Computed values

CsBi in P4/mmm
functional: PBEsol
average DOS within approximately ±0.2 eV of the Fermi level: 0.434 states/eV per atom
average Fermi velocity: 8.787 10⁵ m/s
Voigt–Reuss–Hill shear modulus: 19.95 GPa
Hill Young's modulus EH: 47.29 GPa
single-crystal elastic constant C11: 57.77 GPa
single-crystal elastic constant C12: 0.26 GPa

WC-type molybdenum phosphide, at 4 GPa
functional: r2SCAN
average DOS within approximately ±0.2 eV of the Fermi level: 0.359 states/eV per atom
average Fermi velocity: 6.600 10⁵ m/s
polarization-averaged intraband plasma energy: 5.598 eV
in-plane Drude plasma frequency: 5.273 eV
unscreened plasma frequency along c: 6.196 eV
(ρλ)_avg over directions: 11.33 10⁻¹⁶ Ω m²

delta′-niobium nitride in P6₃/mmc, hexagonal, +2.4% biaxial strain in the (0001) plane, other dimensions held
functional: PBE
average DOS within approximately ±0.2 eV of the Fermi level: 0.226 states/eV per atom
average Fermi velocity: 4.742 10⁵ m/s

tetragonal Al₃Ag in P4/mmm, tetragonal
functional: PBE
average DOS within approximately ±0.2 eV of the Fermi level: 0.345 states/eV per atom